With DFT (PBE), we obtain for CoAl in P4/mmm (under -2% of biaxial strain in the (001) plane) a density of states within about 0.4 eV of the Fermi level of 0.432 states/eV per atom.
Calculations on P incorporated on the B sublattice (PB) in MoB-type WB (P doping level: 25%) with revPBE yield a density of states within about 0.4 eV of the Fermi level of 0.438 states/eV per atom.
Calculations on Zr substituting for Nb (next to 2 As and 4 P) in TaNbAsP in Cm (under -0.75% of biaxial strain in the (010) plane (on the ordered crystal's own axes), 25% Zr) with revPBE (remark: doubtful) yield a density of states within about 0.4 eV of the Fermi level of 0.329 states/eV per atom.
Calculations on P incorporated on the N sublattice (PN) (next to 1 Hf and 5 Ti) in TiHfCN in P4mm (1 out of 8) with DFT (r2SCAN) yield a density of states within about 0.4 eV of the Fermi level of 0.246 states/eV per atom.
With DFT (PBEsol), we obtain for Ge substituting for C in TiMo3C2N2 in P-3m1 (1 in 8) a density of states within about 0.4 eV of the Fermi level of 0.358 states/eV per atom.
Calculations on a neutral C vacancy in HfC in I4/mmm (under +0.5% of biaxial strain in the (001) plane, 32-atom cell) with DFT (PBEsol) yield a density of states within about 0.4 eV of the Fermi level of 0.190 states/eV per atom.
Calculations on Mo substituting for Nb (site 2 of 2) in HfNb3C4 in R-3m (1 in 12) with DFT (PBEsol) yield a density of states within about 0.4 eV of the Fermi level of 0.316 states/eV per atom.
With DFT (PBE), we obtain for a neutral Zr-on-Hf antisite (ZrHf) in ordered Hf<sub>0.5</sub>Zr<sub>0.5</sub>C in P4/mmm (32-atom simulation cell) a density of states within about 0.4 eV of the Fermi level of 0.149 states/eV per atom.
Calculations on the vanadium niobium sulfide VNbS<sub>4</sub> in P-6m2 with DFT-LDA yield a density of states within about 0.4 eV of the Fermi level of 0.722 states/eV per atom and a largest spin moment on one atom of 0.000 μB.
With DFT-LDA, we obtain for the neutral S self-interstitial (S<sub>i</sub>) in Zr<sub>2</sub>CS MAX phase in P6<sub>3</sub>/mmc (32-atom simulation cell) a density of states within about 0.4 eV of the Fermi level of 0.258 states/eV per atom.
With DFT-LDA, we obtain for Zn incorporated on the Hg sublattice (ZnHg) in HgTi<sub>3</sub> intermetallic in Pm-3m (1 out of 8) a density of states within about 0.4 eV of the Fermi level of 1.284 states/eV per atom.
With DFT (PBEsol), we obtain for the neutral Mo vacancy (VMo) in MoSi<sub>3</sub>C<sub>4</sub> in P3m1 (32-atom simulation cell) (remark: doubtful: the average over energy may be far from the value at the Fermi level itself, and can even change the other way) a density of states within about 0.4 eV of the Fermi level of 0.230 states/eV per atom.
With DFT-LDA, we obtain for HfZrC in Pmn21 a density of states within about 0.4 eV of the Fermi level of 0.653 states/eV per atom.
With vdW-DF2, we obtain for face-centered cubic Pt a density of states within about 0.4 eV of the Fermi level of 1.542 states/eV per atom.
Calculations on a neutral F interstitial in Si2CGe in P-4m2 (32-atom cell) with DFT (PBEsol) yield a density of states within about 0.4 eV of the Fermi level of 0.187 states/eV per atom.
Calculations on ThNi intermetallic in Pnma with DFT (r2SCAN) yield a density of states within about 0.4 eV of the Fermi level of 0.845 states/eV per atom.